First-principles data

## InAg3 [I4/mmm]
SevenNet-0 (machine-learned potential) results
remark: doubtful
mixing energy relative to In and Ag in the I4/mmm structure: -53.97 meV per atom